NiRh3 [P4/mmm]
functional: r2SCAN
Vzz at the Ni nucleus: -2.83 ×10²¹ V/m²
asymmetry parameter of the electric field gradient at Ni: 0.00
absolute value of eQV_zz/h at the nickel nucleus: 11.1 MHz
maximum nickel nuclear quadrupole resonance (NQR) frequency: 5.54 MHz

Ba3SrCu [P21/m]
functional: r2SCAN
Ba 5d partial density of states at the Fermi level per eV per Ba atom: 0.76
Sr 4d partial density of states at the Fermi level per eV per Sr atom: 0.56
Cu 3d partial density of states at the Fermi level per eV per Cu atom: 0.044